| compound | space group | system | method | remark | result |
|---|---|---|---|---|---|
| 4H-silicon carbide | - | silicon-site nickel, lowest-energy configuration for each charge state | HSE06 hybrid DFT | it may have changed its form; not checked against measurements | change in defect formation energy at +2% biaxial strain in the (001) plane for charge state 0 -142 meV |
| gallium nitride (GaN) | - | fluorine interstitial defect, lowest-energy configuration for each charge state | HSE06 hybrid DFT | it may have changed its form; not checked against measurements | ΔE_form (+2% biaxial strain, (001) plane, q = +1, E_F at VBM) -73 meV |
| alpha-quartz silica | P3221 | silicon-site phosphorus complexed with a vacancy on the oxygen sublattice, lowest-energy configuration for each charge state | HSE06 hybrid DFT | the supercell may bias an open shell's anisotropy; it may have changed its form; not checked against measurements | change in defect formation energy at +2% biaxial strain in the (001) plane for charge state 0 -62 meV |
| beta-Si3N4 | P63/m | B on Si's site, in its lowest form at each charge | HSE06 hybrid DFT | the supercell may bias an open shell's anisotropy; it may have changed its form; not checked against measurements | change in defect formation energy at +2% biaxial strain in the (001) plane for charge state 0 -1 meV |
| baddeleyite-type hafnium oxide | - | hafnium-site titanium complexed with a fluorine interstitial defect, lowest-energy configuration for each charge state | HSE06 hybrid DFT | the supercell may bias an open shell's anisotropy; it may have changed its form; not checked against measurements | ΔE_form (+2% biaxial strain, (001) plane, q = -2, E_F at VBM) -68 meV |
| alpha-Al2O3 | R-3c | C on Al's site, in its lowest form at each charge | HSE06 hybrid DFT | the supercell may bias an open shell's anisotropy; a charge isn't stable at this strain; not checked against measurements | change in defect formation energy at +2% biaxial strain in the (001) plane for charge state 0 264 meV |
| aluminum nitride (AlN) | - | aluminum-site silicon, lowest-energy configuration for each charge state | HSE06 hybrid DFT | a charge isn't stable at this strain; not checked against measurements | ΔE_form (+2% biaxial strain, (001) plane, q = -1, E_F at VBM) -273 meV |